molybdenum mononitride (Pnma, #62), Fe impurity, element-rich limits at μi = μi(pure element) or where a vacancy formation energy reaches zero, other compounds neglected by optB86b-vdW on r²SCAN geometries (remark: the same calculation in r2SCAN missed its lab check; the perfect host can distort, which makes this less sure; this route is in doubt) -> Mo-rich equilibrium activation enthalpy of diffusion via V_Mo, with its most stable site as the zero of energy 3.42 eV, Q (V_Mo mechanism, equilibrium, N-rich, from the most stable site) 2.34 eV
Mo3Al (Pm-3n, #223), Sn impurity, element-rich limits at μi = μi(pure element) or where a vacancy formation energy reaches zero, other compounds neglected by optB86b-vdW on r²SCAN geometries (remark: the same calculation in r2SCAN missed its lab check; this route is in doubt) -> Mo-rich equilibrium activation enthalpy of diffusion via V_Mo, with its most stable site as the zero of energy 7.52 eV, Q (V_Mo mechanism, equilibrium, Al-rich, from the most stable site) 6.00 eV
molybdenum monocarbide (P-6m2, #187), Hf impurity, element-rich limits at μi = μi(pure element) or where a vacancy formation energy reaches zero, other compounds neglected by PBEsol on r²SCAN geometries (remark: the same calculation in r2SCAN missed its lab check) -> Mo-rich equilibrium activation enthalpy of diffusion via V_Mo, with its most stable site as the zero of energy 9.02 eV, Q (V_Mo mechanism, equilibrium, C-rich, from the most stable site) 8.57 eV
molybdenum phosphide (P-6m2, #187), W impurity, element-rich limits at μi = μi(pure element) or where a vacancy formation energy reaches zero, other compounds neglected by optB86b-vdW on r²SCAN geometries (remark: the same calculation in r2SCAN missed its lab check; this route is in doubt) -> Mo-rich equilibrium activation enthalpy of diffusion via V_Mo, with its most stable site as the zero of energy 6.45 eV, Q (V_Mo mechanism, equilibrium, P-rich, from the most stable site) 5.08 eV